Computed values

HSE predicts that Mg3HgO4 (P-43m) has a calculated bandgap of 2.38 eV.
GGA-PBEsol predicts that orthorhombic SnHfSi2O8 (No. 35) has a calculated bandgap of 2.63 eV.
HSE gives γ-TiCu (+3% shear strain between [100] and [001]) a calculated bandgap of 0.00 eV.
DD-r²SCANH predicts that tetragonal BaCaF2Br2 (No. 99) has a calculated bandgap of 7.15 eV.
r²SCAN+SOC gives trigonal GaSnSb (No. 164) (remark: doubtful: so small a gap may close between the k-points) a calculated bandgap of 0.02 eV.
r²SCAN gives cubic GaB3N4 (No. 215) a calculated bandgap of 4.21 eV.
GLLB-SC gives rhombohedral BaAsH (No. 160) (on the lattice of BaPH) a calculated bandgap of 1.56 eV.
DD-PBE0 predicts that La4N2S3 (C2/c) (+3% uniaxial strain along [010]) has a calculated bandgap of 2.75 eV.